1. C13H12Br2N4OPb (space group P-1): r2SCAN+rVV10 shifted to the HSE06 gap RI at 589 nm (vibration direction 41° from b) 1.74, index of refraction at 589 nm along a principal axis tilted 24° from a 2.03, principal index of refraction at λ = 589 nm with vibration direction 38° from c 2.26
2. Ti2Se9 (space group No. 2): r2SCAN+rVV10 shifted to the HSE06 gap RI at 589 nm (vibration direction 49° from b) 2.84, RI at 589 nm (vibration direction 42° from b) 3.12, index of refraction at 589 nm along a principal axis tilted 21° from a 4.52
3. C32H28Cl2CuN4 (space group No. 2): r2SCAN+rVV10 shifted to the HSE06 gap RI at 589 nm (vibration direction 21° from b) 1.71, principal index of refraction at λ = 589 nm with vibration direction 40° from c 1.90, principal index of refraction at λ = 589 nm with vibration direction 51° from c 1.95
4. Mg3PtH6 (space group Cmc21): r2SCAN shifted to the HSE06 gap refractive index along the a axis at 589 nm 3.52, refractive index n along [010] at λ = 589 nm 3.20, refractive index at 589 nm for light polarized along c 3.18
5. La2Si4CN6 (space group Pnma): r2SCAN shifted to the HSE06 gap refractive index along the a axis at 589 nm 2.37, refractive index n along [010] at λ = 589 nm 2.38, refractive index at 589 nm for light polarized along c 2.43
6. Ca2GeSe4 (space group No. 4): r2SCAN+rVV10 shifted to the HSE06 gap principal index of refraction at λ = 589 nm with vibration direction 4° from c 2.63, refractive index n along [010] at λ = 589 nm 2.65, n(589 nm) nearly ⊥ bc 2.69
7. Ba5As2OS (space group No. 36): r2SCAN+rVV10 shifted to the HSE06 gap refractive index along the a axis at 589 nm 2.87, refractive index n along [010] at λ = 589 nm 3.11, refractive index at 589 nm for light polarized along c 3.04
8. InIrCl6 (space group No. 5): r2SCAN+rVV10 shifted to the HSE06 gap refractive index at 589 nm normal to the ab plane 1.97, refractive index along the a axis at 589 nm 2.08, refractive index n along [010] at λ = 589 nm 2.08